DFT (r2SCAN) run on reduced-density amorphous InGaZnO₄ (ρ = 5.53 g cm⁻³), O atom (bonded to 1 In and 2 Ga at 1.83 to 2.19 Å), pristine, quenched model 3 (remark: such values missed their lab check; a learned potential made the glass) finished: ¹⁷O QCC (C_Q) = 4.90 MHz, electric field gradient asymmetry parameter = 0.23
HSE06 on r2SCAN geometries run on a-In-Ga-O (cation ratio In:Ga = 3:1), O atom (bonded to 4 In at 2.10 to 2.32 Å), pristine, quenched model 2 (remark: such values missed their lab check; a learned potential made the glass) finished: ¹⁷O QCC (C_Q) = 4.02 MHz
LAK on r2SCAN geometries run on a-In–Ga–Zn–O with cation ratio In:Ga:Zn = 1:1:4, O atom (bonded to 1 In and 3 Zn; 3.30 Å from the defect) at interstitial H (charge +1; as a hydroxyl; nearest metals Zn at 2.4 Å, Ga at 2.5 Å, Zn at 2.7 Å, Zn at 2.7 Å and Zn at 2.7 Å) (remark: such values missed their lab check; a learned potential made the glass; includes a lasting rearrangement of the glass) finished: ¹⁷O QCC (C_Q) = 2.81 MHz
HSE06 on r2SCAN geometries run on amorphous In-Ga-Zn oxide (In:Ga:Zn = 2:1:1), O atom (bonded to 1 In, 1 Ga and 2 Zn; 3.26 Å from the defect) at an O vacancy (charge +2; the missing O was bonded to 3 In and 1 Zn; nearest metals In at 2.4 Å, Zn at 2.5 Å, In at 2.6 Å, In at 2.6 Å and In at 3.4 Å) (remark: such values missed their lab check; a learned potential made the glass) finished: ¹⁷O QCC (C_Q) = 2.55 MHz